DFT results

Task: estimate the vdW-DF result for an aluminum-on-lead substitution in lead cadmium iodide (PbCdI4) in No. 166 (1 out of 4) (remark: doubtful: it includes the strain energy of another functional's geometry).
Answer: substitution energy E_sub 1.09 eV

Task: estimate the PET-OMAD-S+D3(BJ) (machine-learned potential) result for an atomically thin sheet of WS2 (tungsten disulphide) in No. 194 (1-layer slab).
Answer: enthalpy of formation -0.86 eV atom⁻¹